Computed values

r2SCAN with HSE06 band edges gives O vacancy in Zn2OS (I-42d) (remark: further charges may be stable) a (2+/0) level relative to the valence band maximum of 1.38 eV and a (2+/0) level's depth below the conduction band minimum of 1.18 eV.
HSE06 predicts that a sulfur monovacancy (VS) in monoclinic Dy4Te3S4 (C2/m, no. 12) (4g site at (0, 0.28, 0)) (remark: further charges may be stable; 4f levels left out) has a (2+/0) level relative to the valence band maximum of 1.50 eV, a (2+/0) level's depth below the conduction band minimum of 0.57 eV, a (0/2-) level relative to the valence band maximum of 1.93 eV and a (0/2-) level's depth below the conduction band minimum of 0.14 eV.
r2SCAN with HSE06 band edges predicts that an indium monovacancy (VIn) in monoclinic In2BaO4 (P21/c, no. 14) (4e (0.44, 0.25, 0.45)) has a (3+/2+) level relative to the valence band maximum of 0.36 eV, a (3+/2+) level's depth below the conduction band minimum of 2.35 eV, a (2+/+) level relative to the valence band maximum of 0.63 eV, a (2+/+) level's depth below the conduction band minimum of 2.08 eV, a (+/0) level relative to the valence band maximum of 0.88 eV and a (+/0) level's depth below the conduction band minimum of 1.83 eV.
HSE06 predicts that a strontium-on-cesium substitution (SrCs) in triclinic CsSbH2Cl8 (P-1, no. 2) has a (+/0) level relative to the valence band maximum of 2.51 eV, a (+/0) level's depth below the conduction band minimum of 0.88 eV, a (0/-) level relative to the valence band maximum of 2.71 eV and a (0/-) level's depth below the conduction band minimum of 0.69 eV.
HSE06 predicts that a pair made of silicon on the nitrogen site and a germanium-on-silicon substitution (SiN–GeSi) in beta-Si3N4 (P63/m, no. 176) (remark: Ge_Si–Si_N(+1) can rearrange into a lower defect; the host may rearrange around Ge_Si–Si_N(+1); Ge_Si–Si_N can rearrange into a lower defect) has a (2+/+) level relative to the valence band maximum of 1.48 eV, a (2+/+) level's depth below the conduction band minimum of 4.30 eV, a (+/-) level relative to the valence band maximum of 2.36 eV and a (+/-) level's depth below the conduction band minimum of 3.41 eV.
HSE06 predicts that Gd on Sr's site in SrMgGe (Pnma) (remark: further charges may be stable; 4f levels left out) has a (+/0) level relative to the valence band maximum of 0.39 eV and a (+/0) level's depth below the conduction band minimum of 0.00 eV.
HSE06 predicts that Ta on In's site in Sr2InTaO6 (C2/m) (remark: further charges may be stable) has a (2+/+) level relative to the valence band maximum of 4.84 eV, a (2+/+) level's depth below the conduction band minimum of 0.89 eV, a (+/0) level relative to the valence band maximum of 5.16 eV, a (+/0) level's depth below the conduction band minimum of 0.57 eV, a (0/-) level relative to the valence band maximum of 5.21 eV and a (0/-) level's depth below the conduction band minimum of 0.51 eV.
r2SCAN with HSE06 band edges predicts that a nitrogen-on-oxygen substitution (NO) in monoclinic BaZn2P2O8 (P21/c, no. 14) (4e (0.23, 0.08, 0.8)) has a (+/0) level relative to the valence band maximum of 1.11 eV, a (+/0) level's depth below the conduction band minimum of 5.00 eV, a (0/-) level relative to the valence band maximum of 2.89 eV and a (0/-) level's depth below the conduction band minimum of 3.22 eV.